DFT results

compound, system, functional, remark, fixed-geometry 0 → -1 level above the valence-band edge of 4H-SiC [eV], "reorganization energy in the final charge state, q = 0 → -1 [eV]", fixed-geometry -1 → 0 level above the valence-band edge of 4H-SiC [eV], "reorganization energy in the final charge state, q = -1 → 0 [eV]", ΔQ (0/-1) [amu^½ Å]
missing C atom near the SiO2/4H-SiC(1-100) interface, "2.1 Å inside the 4H-SiC as measured from interface 2, site with 4 bonds to Si", HSE06, one site in one model; this method missed its lab check, 3.25, 0.62, 2.03, 0.60, 2.9